Computed values

AuSn4 in Ccce by LDA => density of states within about 0.2 eV of the Fermi level 0.414 states/eV per atom
Ga2 La1 in P6/mmm, No. 191, in the SrGa2 lattice by r²SCAN => density of states within about 0.2 eV of the Fermi level 0.504 states/eV per atom, mean Fermi velocity 5.141 10⁵ m/s